ZnSO4·7H2O (P212121) by PBE+D3 → C33 37.7 GPa, C44 12.6 GPa, C66 19.2 GPa
Ti2GaN (P63/mmc) by PBEsol, at 300 K with vibrations, on the crystal relaxed again in that → volume per atom 12.8 Å³ per atom